DFT results

orthorhombic SmIrIn2 (#63) by DFT (r2SCAN) -> mean Bader charge (Sm) 1.53 e, mean Bader charge (Ir) -1.66 e, mean Bader charge (In) 0.07 e